According to r2SCAN meta-GGA, Ni substituting for Al at the Σ9 (221)[1-10] symmetric tilt grain boundary in CsCl-type NiAl (one antisite atom per 0.74 nm²) (remark: not checked against measurements) has a segregation energy from a substitutional site in bulk NiAl (negative if bound) (most stable site) of -0.28 eV.
According to r2SCAN meta-GGA, Cl substituting for Al at the metastable form of the coincidence interface of NiAl(110) with N-terminated wurtzite AlN(000-1) (substituting on the most compressed Al site, one solute atom per 0.93 nm², matched at 8:11 surface cells, rotated by 12.4°, AlN strained by 3.7% and -2.7%) (remark: not checked against measurements; an idealized interface, with no sites tried inside the AlN; the clean interface may be only metastable; the solute relaxes over 1 Å off that site) has a segregation energy from a substitutional site in bulk NiAl (negative if bound) of -1.99 eV.
According to RPBE, the NiAl(110)/O-terminated α-quartz SiO2(0001) coincidence interface with Mn substituted on Al sites (solute coverage 1 atom per 1.74 nm², 15:8 coincidence cell, 30° rotation, SiO2 strained 2.9% and 0.8%) (remark: not checked against measurements; an idealized interface, with no sites tried inside the SiO2; the partner has distorted) has a segregation energy from a substitutional site in bulk NiAl (negative if bound) (most stable site) of -0.33 eV.